Computed values

intermediate in the gas-phase ligand metathesis TaF₅ + Al(C₂H₅)₃ → Ta(C₂H₅)F₄ + Al(C₂H₅)₂F, singlet state, after bond formation but before bond cleavage | ωB97X-D3(BJ) | distance between the Ta and F atoms whose bond is broken in the reaction 2.07 Å | MBO(Ta–F) for the bond broken during the reaction 0.49 | distance between the Al and C atoms whose bond is broken in the reaction 2.19 Å | MBO(Al–C) for the bond broken during the reaction 0.41 | Ta–C distance (bond formed in the reaction) 2.33 Å | Mayer bond order for the tantalum–carbon bond established in the course of the reaction 0.69